DFT results

DFT-PBEsol run on monoclinic Hf4Co2NiPt in No. 6, at a pressure of 5 GPa finished: DOS within ~0.2 eV of EF = 0.669 states/eV per atom
DFT (LDA) run on tetragonal Ta5Ti3 in No. 123 finished: DOS within ~0.2 eV of EF = 1.888 states/eV per atom
DFT (r2SCAN) run on tetragonal BaAu2AlSn in No. 129, at a pressure of 1.5 GPa finished: DOS within ~0.2 eV of EF = 0.508 states/eV per atom
AM05 run on rhombohedral Hf3Ru4Zn in No. 166, +1% biaxial strain parallel to (0001) finished: DOS within ~0.2 eV of EF = 0.505 states/eV per atom
MS1 run on HgZn5 in P-62m finished: DOS within ~0.2 eV of EF = 0.291 states/eV per atom
DFT-PBEsol run on monoclinic Ir3Sn4 in No. 12, -2.4% [100] uniaxial strain finished: DOS within ~0.2 eV of EF = 0.548 states/eV per atom, energy relative to the unstrained structure = 5.061 meV per atom, stress along the uniaxial loading direction (positive for tension) = -3.398 GPa
r²SCAN+rVV10 run on A15 V3Co, +1% biaxial strain parallel to (110) finished: DOS within ~0.2 eV of EF = 0.650 states/eV per atom, energy relative to the unstrained structure = 3.094 meV per atom, average of the two in-plane principal stresses (tension taken as positive) = 4.037 GPa
DFT (LDA) run on orthorhombic BaAg2GeSe2Te2 in No. 42 finished: DOS within ~0.2 eV of EF = 0.018 states/eV per atom
mBEEF run on trigonal NiRu4Al5 in No. 156 finished: DOS within ~0.2 eV of EF = 0.611 states/eV per atom
r²SCAN+rVV10 run on 1T-hafnium ditelluride, +3.6% shear deformation between [11-20] and [0001] finished: DOS within ~0.2 eV of EF = 0.168 states/eV per atom, mean carrier speed at the Fermi energy = 3.697 10⁵ m/s
DFT (r2SCAN) run on CeRuAsO in P4/nmm finished: DOS within ~0.2 eV of EF = 0.603 states/eV per atom, spin polarization around the Fermi energy = 63.84 %, G_VRH = 56.64 GPa, Young's modulus E in the Hill approximation = 144.2 GPa, elastic constant C11 = 220.7 GPa, elastic constant C12 = 93.31 GPa
OFR2 run on AuAgPd2In2 in P3m1 finished: DOS within ~0.2 eV of EF = 0.386 states/eV per atom
HLE17 run on trigonal Co2AlSi2 in No. 164 finished: DOS within ~0.2 eV of EF = 0.283 states/eV per atom
mBEEF run on monoclinic Nb2PtNi in No. 11 (remark: doubtful) finished: DOS within ~0.2 eV of EF = 0.895 states/eV per atom
DFT (r2SCAN) run on orthorhombic LaIrSn2 in No. 63, at the lattice parameters of LaIrGa2 finished: DOS within ~0.2 eV of EF = 0.372 states/eV per atom
r²SCAN+rVV10 run on CoRu2Sb in Fm-3m finished: DOS within ~0.2 eV of EF = 0.881 states/eV per atom, mean carrier speed at the Fermi energy = 2.637 10⁵ m/s, spin polarization around the Fermi energy = -12.61 %, max. atomic spin moment ms = 1.956 μB, orbital magnetic moment of the most magnetic element = 0.097 μB
hybrid DFT (HSE06) run on NiPd5Si3 in I-4m2, -1% uniaxial strain along [100] finished: DOS within ~0.2 eV of EF = 0.349 states/eV per atom, energy relative to the unstrained structure = 0.742 meV per atom, stress along the uniaxial loading direction (positive for tension) = -1.654 GPa
OFR2 run on C11b molybdenum digermanide finished: DOS within ~0.2 eV of EF = 0.202 states/eV per atom, mean carrier speed at the Fermi energy = 4.004 10⁵ m/s
DFT-PBEsol run on RePd4Ag in Pmmm finished: DOS within ~0.2 eV of EF = 0.681 states/eV per atom
DFT (r2SCAN) run on Ag2CuSn2 in I4mm finished: DOS within ~0.2 eV of EF = 0.324 states/eV per atom
WC run on orthorhombic HfIrCu in No. 63 finished: DOS within ~0.2 eV of EF = 0.574 states/eV per atom
DFT (r2SCAN) run on tetragonal TaNbW6 in No. 123, +2% biaxial strain parallel to (001) (remark: doubtful: the k-mesh, or the interpolation on it, may be too coarse) finished: DOS within ~0.2 eV of EF = 0.361 states/eV per atom
hybrid DFT (HSE06) run on monoclinic W2Au in No. 12 finished: DOS within ~0.2 eV of EF = 0.530 states/eV per atom
hybrid DFT (HSE06) run on trigonal NbTa2SiC4 in No. 156 finished: DOS within ~0.2 eV of EF = 0.168 states/eV per atom, G_VRH = 90.77 GPa, Young's modulus E in the Hill approximation = 239.4 GPa, elastic constant C11 = 367.9 GPa, elastic constant C12 = 132.8 GPa, elastic constant C13 = 155.4 GPa
MS-PBEl run on Hf4N in Cmce, at 2.5 GPa finished: DOS within ~0.2 eV of EF = 0.567 states/eV per atom
PBEsol+SOC run on EuCo2Sb2 in I4/mmm finished: DOS within ~0.2 eV of EF = 1.333 states/eV per atom, max. atomic spin moment ms = 6.482 μB, maximum magnitude of the site-projected orbital moment = 0.368 μB
GAM run on rhombohedral In2STe2 in No. 166 finished: DOS within ~0.2 eV of EF = 0.252 states/eV per atom
r²SCAN-L run on LuWO4 in Cmmm, on the lattice of ScWO4 finished: DOS within ~0.2 eV of EF = 0.251 states/eV per atom
DFT-PBEsol run on tetragonal lead(IV) oxide (PbO2) in No. 141, +3% biaxial strain parallel to (100) finished: DOS within ~0.2 eV of EF = 0.751 states/eV per atom, energy relative to the unstrained structure = 15.61 meV per atom, average of the two in-plane principal stresses (tension taken as positive) = 4.747 GPa
rSCAN run on orthorhombic TiNbCo5Al in No. 25 finished: DOS within ~0.2 eV of EF = 0.729 states/eV per atom
DFT (r2SCAN) run on Sc2AuGe3 in P3m1 finished: DOS within ~0.2 eV of EF = 0.466 states/eV per atom
hybrid DFT (HSE06) run on tetragonal Co5AlCu in No. 107, +0.8% biaxial strain parallel to (001) (remark: doubtful: the cell isn't fully relaxed) finished: DOS within ~0.2 eV of EF = 0.234 states/eV per atom, spin polarization around the Fermi energy = 2.60 %, max. atomic spin moment ms = 2.217 μB, energy relative to the unstrained structure = 0.174 meV per atom, average of the two in-plane principal stresses (tension taken as positive) = -3.138 GPa